Computed values

An O atom (bonded to 2 In and 2 Zn; 3.24 Å from the defect) at interstitial H (charge +1; as a hydroxyl; nearest metals Zn at 2.3 Å, In at 2.5 Å, Zn at 2.8 Å, In at 2.9 Å and Zn at 3.1 Å) in a-InGaZnO4 (cooling rate 270 K/ps) was studied in HSE06 on r2SCAN geometries (remark: such values missed their lab check; a learned potential made the glass; the sign means little, as η is near 1), where its quadrupole coupling C_Q of ¹⁷O equals 1.93 MHz.